First-principles data

Calculations on Ti(0001) under 3% of biaxial tension with PBEsol yield an εd (surface-layer Ti, EF = 0) of 1.00 eV.